Computed values

[r²SCAN] H_i defect in amorphous In-Sn-Zn oxide, cation ratio In:Sn:Zn = 4:1:1, charge -1, as a hydroxyl whose O is bonded to In at 2.05 Å, In at 2.15 Å, In at 2.63 Å, with the next O 1.61 Å from H (remark: a learned potential made the glass; this method's wavenumbers just missed their lab check): harmonic O–H stretch wavenumber = 3312 cm^-1, O–H distance = 0.978 angstrom, Bader charge of H = 0.60 e
[r²SCAN] H at an interstitial site of a-InGaSnZnO (In:Ga:Sn:Zn = 2:1:1:2), charge -1, as a hydroxyl whose O is bonded to Sn at 2.13 Å, In at 2.25 Å, In at 2.56 Å, with the next O 1.67 Å from H (remark: a learned potential made the glass; this method's wavenumbers just missed their lab check): harmonic O–H stretch wavenumber = 2939 cm^-1, O–H distance = 1.004 angstrom, Bader charge of H = 0.61 e
[r²SCAN] a-In-Hf-O (In:Hf = 5:1) containing an H_i defect, charge -1, as a hydroxyl whose O is bonded to In at 2.16 Å, In at 2.36 Å, In at 2.43 Å, with the next O 1.83 Å from H (remark: a learned potential made the glass; this method's wavenumbers just missed their lab check): harmonic O–H stretch wavenumber = 3185 cm^-1, O–H distance = 0.991 angstrom, Bader charge of H = 0.58 e